DFT results

When monoclinic KAgZrSeS₂ in P2₁/m is calculated with r²SCAN, the electric field gradient (EFG) V_zz at potassium nuclei is -0.79 ×10²¹ V/m², the η of the EFG at K is 0.80, the K quadrupolar coupling magnitude is 1.15 MHz, the maximum potassium nuclear quadrupole resonance (NQR) frequency is 0.636 MHz, the electric field gradient (EFG) V_zz at silver nuclei is -1.15 ×10²¹ V/m² and the η of the EFG at Ag is 0.33.